the gas-phase dissociative electron attachment e⁻ + AlBr2I → AlBrI + Br⁻; r2SCAN-D4//ωB97X-D3(BJ) (remark: not checked against measurements); 0 K thermochemical limit for the reaction: 0.76 eV